First-principles data

At the r2SCAN level, Ag at the coincidence interface of Rh(111) with Ta-terminated WC-type TaN(0001) (one solute atom per 1.00 nm², matched at 16:13 surface cells, rotated by 13.9°, TaN strained by 1.5% and 1.5%) (remark: not checked against measurements; an idealized interface, with no sites tried inside the TaN; the host has moments that may be an artifact; the conductor would break within itself first) shows a free-surface segregation energy of a solute from a substitutional site in bulk Rh to the Rh fracture surface (negative if bound) of -1.14 eV.

At the r2SCAN level, Ru at the coincidence-site interface formed by Rh(111) and wurtzite-type AlN(000-1) with N termination (one solute per 0.75 nm² of interface, lattice-matched at 4:3 surface cells with a 30° twist, mismatch strain of -0.1% and -0.1% taken up by AlN) (remark: not checked against measurements; an idealized interface, with no sites tried inside the AlN; includes a transfer of charge that parted faces wouldn't have) shows a surface segregation energy, substitutional solute in bulk Rh to the AlN fracture surface, negative if bound of 0.48 eV.